Computed values

A7 Sb, single titanium impurity atom; r2SCAN+rVV10 (remark: it replaces Sb); ΔH$_{sol}$ (elemental solute reference): 0.68 eV; enthalpy of solution at saturation: 2.03 eV; volume change ΔV: -16.3 Å³ per solute atom; magnetic moment of the solute atom: 1.2 μB